Calculated properties

When a free-standing (100) slab of polar orthorhombic (Pca21) HfO<sub>2</sub> with 6 cation layers (polar axis c, 1×2 cell, bare, doped with 2 Al for Hf and 1 O vacancy per 51 Å² cell, dopants in the middle layers) is calculated with one-shot HSE06 on r2SCAN+rVV10 orbitals and geometries (remark: not checked against measurements; the doped film is only metastable), the dopant solution energy with corundum Al2O3 and monoclinic HfO<sub>2</sub> as reservoirs is 1.019 eV per Al.